Simulation summary

transition state for the gas-phase protolysis reaction SiH3N(CH3)2 + (CH3)2NNH2 → SiH3NHN(CH3)2 + HN(CH3)2, S = 0 pathway / ωB97X-D3(BJ) / r(Si–N) for the bond being broken 1.89 Å / Mayer bond order (MBO) of the Si–N bond being broken 0.75 / r(H–N) for the bond being broken 1.35 Å / Mayer bond order (MBO) of the H–N bond being broken 0.43 / r_Si–N (forming bond) 2.05 Å / Mayer bond order (MBO) of the Si–N bond being formed 0.59
alpha-quartz SiO2 in #154, complex formed by a C atom occupying an O lattice site and Li in an interstitial position (C_O–Li_i), total spin moment of 1 μB in the +2 charge state and 2 μB in the +1 charge state, with a metastable structure in the +2 charge state / DFT (r2SCAN) (remark: one charge is never the lowest (negative U); it has rearranged away from the named sites; the pair isn't bound at some charges; this method missed its lab check) / E(2+/+) - E_VBM 0.02 eV / E_CBM - E(2+/+) 6.58 eV
adatom of Ni on free-standing puckered monolayer GeSe / r2SCAN+rVV10 (remark: an unsure charge correction; such values missed their lab check) / E(-/2-) - E_VBM 1.42 eV / E_CBM - E(-/2-) 0.18 eV / (-1/-2) charge transition level relative to the vacuum level -3.56 eV
CH3C(O)CHCCH2(a) → CH2CCHC(CH2)O(a) + H(a) on RuAl(110)-Al/Ru / r2SCAN+rVV10//rev-vdW-DF2 (remark: the same calculation in rev-vdW-DF2 missed its lab check; the slab's lower magnetic state isn't used) / energy barrier for the surface reaction from the adsorbed initial state 0.47 eV / transition-state energy referenced to the vapour-phase reactant -3.22 eV
Br-covered Mo(100) at a coverage of 7.6 Br atoms/nm², starting from the clean surface, 0.79 nm² supercell / r2SCAN+rVV10 (remark: from a provisional projection; r2SCAN+rVV10's magnetism here may be an artefact) / mean Br-Mo ICOHP for added bromine bonded to 4 Mo -1.39 eV / mean ICOBI per Br–Mo bond, added Br with 4 Mo neighbors 0.23
Ti substituting for Ni at the (111) twin boundary in MnP-type NiSi, 0.88 solute atoms per nm² / DFT (r2SCAN) / closest Ti-Si approach 2.51 Å / closest Ti-Ni approach 2.69 Å / grain boundary expansion relative to the clean boundary, measured along the boundary normal 0.02 Å
SiO2 on Si(001) (model 3), Si dangling bond (backed by three Si, a centre of the Pb family) with added O near the interface, 0.9 Å into the Si from interface 1 / HISS (remark: one site in one model; a lower structure may be missing; the passivant also bonds to other atoms; includes a wider rearrangement of the stack; its rebonding leaves an atom further out short of a bond; the same calculation in HSE06 missed its lab check) / (+1/0) charge transition level above the Si VBM 0.38 eV
wurtzite Al0.67Sc0.33N(0001) thin-film capacitor with its top and bottom Pt(111) electrodes shorted together, 8 cation planes thick, ordered alloy with zigzag chains of the rarer cation, fcc Pt strained to fit the film, abrupt single-domain model, polarized from bottom to top, with one added H atom in the layer of cation plane 3 from the bottom, one per 55 Å², neutral cell, planes counted from the interface that the polarization points away from / r2SCAN+rVV10 (remark: not checked against measurements) / plane-resolved DOS at E = EF in cation plane no. 1 0.020 per eV per cation / plane-resolved DOS at E = EF in cation plane no. 2 0.0048 per eV per cation / plane-resolved DOS at E = EF in cation plane no. 3 0.00035 per eV per cation / plane-resolved DOS at E = EF in cation plane no. 4 7.7e-05 per eV per cation / plane-resolved DOS at E = EF in cation plane no. 5 0.00027 per eV per cation / plane-resolved DOS at E = EF in cation plane no. 6 0.00062 per eV per cation
HfSiO4 in I41/amd, Si on Hf's site, net spin 0 μB at charge 0 and 1 μB at charge -1 / hybrid DFT (HSE06) (remark: such values missed their lab check) / energy released on relaxing charge state 0 from the equilibrium geometry of charge state -1 to its own 2.26 eV / SHR in charge state 0, from the geometry of charge state -1 50 / effective phonon frequency ħΩ for charge state 0 in the 0/-1 configuration coordinate diagram 42 meV / energy released on relaxing charge state -1 from the equilibrium geometry of charge state 0 to its own 1.90 eV / SHR in charge state -1, from the geometry of charge state 0 74 / effective phonon frequency ħΩ for charge state -1 in the 0/-1 configuration coordinate diagram 22 meV
monoclinic HfO2 in P21/c, Si on Hf's site next to W on Hf's site, charge +1, spin 1/2, about C1 symmetry, nucleus: W with 7 O at 1.91 to 2.22 Å, part of the defect and with the most spin / hybrid DFT (HSE06) / spin density integrated over the atom's Voronoi cell 0.753 electrons / PAW-sphere s spin population of the atom 0.042 electrons / integrated p spin density inside the atomic PAW sphere 0.003 electrons / Nd↑ − Nd↓ in the atom's PAW sphere 0.732 electrons
dissociation of adsorbed SiHF3 into adsorbed SiF3 and H on Pt(111) / RPBE//rev-vdW-DF2 (remark: not checked against measurements) / ΔE_rxn (species adsorbed separately) -1.16 eV
individual Ti adatom on Cu(110) at +1.5% (tensile) in-plane biaxial strain / r2SCAN+rVV10 (remark: this method missed its lab check on metal adatoms; one such structure, met by chance) / free-atom-referenced adsorption energy once the atom has entered or restructured the surface -4.312 eV
β-Si3N4(10-10) surface with 4.5 NH2 groups and 4.5 NH groups per nm², etch step (*N)2SiF2 + HCl(g) → (*N)SiClF2 + *NH (HCl breaking the Si-N back bond; once the site has reacted with 1 HF), cell area 1.32 nm² / HSE06-D3(BJ)//r2SCAN+rVV10 (remark: r2SCAN+rVV10 missed its lab check on barriers; a higher saddle may lie on the way; the saddle covers only a later part of the step; the saddle covers only part of the step) / reverse activation barrier 1.67 eV
interstitial H near the interface of pseudomorphic Ge on Si(001), 6.8 Å into the Si from interface 1, bonded to 2 Si at charge +1, bonded to 1 Si at charge -1, Fermi level at the VBM of Ge, against H2 molecules / DFT (r2SCAN) (remark: one site in one model; not checked against measurements) / E_form(q = +1) 1.98 eV / E_form(q = 0) 1.70 eV / E_form(q = -1) 1.27 eV
cubic Y2O3, complex formed by a N atom occupying an O lattice site and a Si atom occupying an Y lattice site (N_O–Si_Y), charge +3, spin 1/2, on the Y site with 6 O at a mean 2.28 Å, about C1 symmetry, nucleus: O with 1 N at 1.38 Å and 3 Y at 2.30 to 2.55 Å, 1.38 Å from the atom with the most spin / r2SCAN on HSE06 geometries / quadrupolar coupling constant χ of oxygen-17 -11.8 MHz / spin density integrated over the atom's Voronoi cell 0.194 electrons
gas-phase ion-pair formation e⁻ + In(OH)(Me-amd)2 → In(OH)(Me-amd)⁺ + Me-amd⁻ + e⁻, Me-amd: N,N'-dimethylacetamidinato / ωB97M-V//ωB97X-D3(BJ) (remark: not checked against measurements) / Eth (thermochemical, 0 K) 7.74 eV
Bi_3 cluster on the clean GaN(10-10) surface, most favorable adsorption geometry found, cluster unreacted with the surface / r2SCAN+rVV10 (remark: this method missed its lab check) / cluster binding energy per atom vs. separated adatoms on the surface (positive = bound) 0.59 eV / binding energy of one atom to the rest of the adsorbed cluster, relative to an isolated adatom (positive if bound) 0.44 eV / average binding energy per atom of the supported cluster, free-atom reference (positive = bound) 2.68 eV
the gas-phase dissociation LaCl2(OtBu)⁺ → LaCl2 + OtBu⁺ (rearranged) / ωB97M-V//ωB97X-D3(BJ) (remark: not checked against measurements) / dissociation energy at 0 K 1.96 eV
Si52N56H16 model of Si-rich a-SiN:H with 13% hydrogen content, one N2 molecule, at one cell's bottleneck, in a ring of 8 Si and 6 N atoms, centred 1.22 Å from the nearest atom of the undisturbed glass, closest contact N to H 2.03 Å / r2SCAN on r2SCAN+rVV10 geometries (remark: not checked against measurements; the glass is a bond-switching model; for the intact gas, which may also react with the glass) / Ea for permeation (highest transition state on the easiest route through the glass vs. the free gas) 3.45 eV / diffusion barrier (highest point on the lowest-barrier path through the glass, relative to the lowest-energy site) 3.14 eV
corundum (Al2O3), Au atom occupying an Al lattice site (Au_Al), spin-polarized, total moment 1 μB at charge state +1 and 2 μB at charge state 0 / DD-r2SCAN + one-dimensional multiphonon theory with HSE06 coupling (remark: from an extrapolated curve; other routes probably dominate; depends on where the coupling is taken; such values missed their lab check badly, and real capture can be far faster) / hole-capture cross section of the 0 charge state at 300 K, direct multiphonon process 1.4e-23 cm²
diffusion of Ge along the coincidence interface between Cu(111) and N-terminated TiN(111), 4:3 lattice match, 30° rotation, strains of -2.4% and -2.4% in TiN / DFT-PBEsol (remark: the same calculation in r2SCAN missed its lab check; an idealized interface) / Q ∥ [-101] (incl. any defect formation) 1.26 eV / Q ∥ [1-21] (incl. any defect formation) 1.26 eV / change in diffusion activation energy from bulk to boundary (direction of lowest activation energy) -0.62 eV / segregation-corrected activation energy difference, Qgb + E_seg − Q_bulk (easiest direction) -0.59 eV
F2 on hydroxylated wurtzite ZnO (10-10) with 3.0 on-top OH, 3.0 bridging OH and 3.0 co-adsorbed H2O molecules per nm², coverage 0.75 per nm², reacted: split into OHF (with OH from the surface, unbound) and F (on Zn), 1 F-F bond opened / HSE06-D3//r2SCAN+rVV10 (remark: not checked against measurements; other products may be lower) / E_ads for reactive adsorption from the gas phase (negative if exothermic) -2.17 eV
the gas-phase protolysis HfCl4 + CH3C(O)OH → Hf(CH3C(O)O)Cl3 + HCl / transition-state theory with Eckart tunneling on CCSD(T)//ωB97X-D3(BJ) (remark: the same calculation in ωB97M-V missed its lab check on rates; overstated, as the saddle lies below the reactants; its basis overbinds saddles with such heavy atoms, so the barrier is probably too low) / decadic logarithm of the reaction rate constant in cm³ per molecule per second at 100 °C in the high-pressure limit -13.3 / decadic logarithm of the reaction rate constant in cm³ per molecule per second at 200 °C in the high-pressure limit -13.5 / decadic logarithm of the reaction rate constant in cm³ per molecule per second at 300 °C in the high-pressure limit -13.6 / decadic logarithm of the reaction rate constant in cm³ per molecule per second at 400 °C in the high-pressure limit -13.7
amorphous In-Zn oxide (In:Zn = 1:2), O atom (bonded to 3 In and 2 Zn; to 2 In and 2 Zn without the defect; 3.18 Å from the defect) at an O vacancy holding one H (charge +1; as H on metal; the missing O was bonded to 3 In and 2 Zn; nearest metals Zn at 1.9 Å, In at 2.1 Å, In at 2.5 Å, In at 2.7 Å and Zn at 2.7 Å) / LAK on r2SCAN geometries (remark: such values missed their lab check; a learned potential made the glass) / nuclear quadrupole coupling constant C_Q of ¹⁷O 3.70 MHz
Al(C2H5)2Cl adsorbate on D0₂₃-type ZrAl3(110), Al termination / optB88-vdW//rev-vdW-DF2 (remark: the same calculation in rev-vdW-DF2 missed its lab check on binding energies; some starts fell apart, so it may be short-lived) / harmonic free energy of adsorption at 10 Pa and 200 °C -0.26 eV / harmonic free energy of adsorption at 10 Pa and 300 °C 0.02 eV / harmonic free energy of adsorption at 10 Pa and 400 °C 0.29 eV
amorphous In-Ga-Zn-O (In:Ga:Zn = 1:3:6), O atom (of a hydroxyl; neighbours Zn at 1.96 Å (which has 4 O), Zn at 2.00 Å (4 O), Zn at 2.21 Å (4 O); H at 0.979 Å; 0.98 Å from the defect) at interstitial H (charge +1; as a hydroxyl; nearest metals Zn at 2.4 Å, Zn at 2.4 Å, Zn at 2.6 Å, Ga at 2.8 Å and Zn at 2.8 Å), broadening of 1 eV, energy axis shifted so the ZnO peak matches experiment / LAK with a full core hole on r2SCAN geometries (remark: not checked against measurements; a learned potential made the glass; includes a lasting rearrangement of the glass) / maximum cross section σ_max of the sole O K-edge absorption peak 1.44 Mb
porous organosilicate glass (SiCOH) with two methyl groups to three Si (modelled as Si27C18O45H54), reaction Si-CH3 + CH3OH → Si-OCH3 + CH4 of one molecule with one Si-CH3 bond, at one 1.84 Å bond picked for a low transition state, with the attacked Si bonded to 3 O and 1 C, and the leaving C to 3 H and 1 Si at angles of 110°, 111° and 111° to the bond, before the molecule comes / r2SCAN+rVV10 (remark: the glass is a bond-switching model) / Bader atomic charge Q of the attacked silicon centre 3.16 e / AIM charge on the departing carbon atom -0.75 e
anatase TiO2 (I41/amd) with Sb on 1.56% of the Ti sites (4.6×10²⁰ cm⁻³), periodic array of neutral dopants, at the undoped r2SCAN lattice, no spin-orbit coupling / TASK on r2SCAN geometries (remark: the same calculation in HSE06 missed its lab check) / height of the Fermi level above the valence band top 3.251 eV / electron optical effective mass 0.829 mₑ / intraband plasma frequency 0.872 eV
amorphous In-Ga-Zn oxide (In:Ga:Zn = 3:2:1), O atom (bonded to 3 In and 1 Zn; 3.59 Å from the defect) at an O vacancy (charge +2; the missing O was bonded to 1 Ga and 3 Zn; nearest metals Zn at 2.4 Å, Zn at 2.5 Å, Zn at 2.6 Å, Ga at 2.7 Å and In at 3.1 Å) / DFT (r2SCAN) (remark: not checked against measurements; a learned potential made the glass; without the cell's charged background, about 0.2 eV higher per unit of positive charge; with the core hole its sign may differ) / initial-state O 1s core-level binding energy shift relative to the O average in the defect-free film -0.24 eV / initial-state O 1s core-level shift (CLS) from the same atom's binding energy in the pristine structure 0.09 eV
4H-SiC in #186, complex formed by a F atom occupying a C lattice site and a vanadium atom occupying a Si lattice site, 4H polytype, charge 0, spin 1, on the hexagonal site of Si and the quasi-cubic site of C, about Cs symmetry, nucleus: C with 3 Si at 1.85 to 1.87 Å and 1 V at 2.01 Å, 2.01 Å from the atom with the most spin, mean of 2 alike / r2SCAN on HSE06 geometries (remark: in a test radical the isotropic part was over 25% off the all-electron value) / isotropic ¹³C hyperfine coupling constant -12.2 MHz / ¹³C anisotropic hyperfine parameter b (A∥ = a + 2b) 0.47 MHz
Si/Ti-terminated TiSi(210) with one Ti atom 0.4 Å below the surface replaced by Sb, axes labelled so that b < c < a, relaxed Sb sits off its lattice site / BEEF-vdW on rescaled rev-vdW-DF2 geometries (remark: the same calculation in rev-vdW-DF2 missed its lab check on pure metals) / formation energy of substitutional Sb at the Ti site relative to SbH3(g) − 3/2 H2(g) and Ti(s) 0.64 eV / segregation energy E_seg with respect to the same type of site at a depth of 5.1 Å (negative if this site is favoured) -3.03 eV
diamond cubic Si in #227, complex formed by C on a lattice site and Co in an interstitial position (C_Si–Co_i), lowest-energy configuration for each charge state / hybrid DFT (HSE06) (remark: the pair may not be bound) / Fermi level above EV at which the stable charge state changes between +1 and 0, for a hydrostatic volume change of -1.5% 0.490 eV / Fermi level above EV at which the stable charge state changes between +1 and 0, for a hydrostatic volume change of +1.5% 0.574 eV / ε(+1/0) − E_VBM at -2% (001) biaxial strain, lowest-energy orientation 0.247 eV / ε(+1/0) − E_VBM at +2% (001) biaxial strain, lowest-energy orientation 0.377 eV / defect level E(+1/0) − Ev in the most stable orientation, uniaxially stressed along [110] to -1% strain 0.396 eV / defect level E(+1/0) − Ev in the most stable orientation, uniaxially stressed along [110] to +1% strain 0.495 eV